Simulation summary

We ran HSE06 on InTaO3 [C2/m] and found that its net magnetic moment μ is 0.00 μ_B/atom.